First-principles data

cubic BAs (F-43m), Cd on B's site | HSE06 | closest cadmium–arsenic distance, charge state +1 2.35 angstrom | Cd off-site displacement, q = +1 0.06 angstrom | closest cadmium–arsenic distance, charge state 0 2.35 angstrom | Cd off-site displacement, q = 0 0.06 angstrom